Simulation summary

AlClF* → AlF* + Cl* on the Al-terminated Al3Ti(110) surface by r2SCAN+rVV10//rev-vdW-DF2 (remark: the same calculation in rev-vdW-DF2 missed its lab check) => energy barrier for the surface reaction from the adsorbed initial state 0.55 eV
the gas-phase reaction Zr(NMe2)3(NEtMe) → Zr(NMe2)2(NEtMe) + NMe2 by a collision-limit estimate on ωB97M(2)//PBE0-D3(BJ) (remark: not checked against measurements) => log10 of an upper bound on the high-pressure rate constant in s⁻¹ at 200 °C -21.2, log10 of an upper bound on the high-pressure rate constant in s⁻¹ at 300 °C -14.0, log10 of an upper bound on the high-pressure rate constant in s⁻¹ at 400 °C -8.9